Simulation summary

Q: What does r²SCAN+rVV10 give for TlInO2Cl2 (P2/c)?
A: The net magnetic moment μ is 0.0 μB per atom.